compound; symmetry; method; volume per atom [A^3/atom]
trigonal In2SnSTe2; P3m1; DFT (r2SCAN); 28.7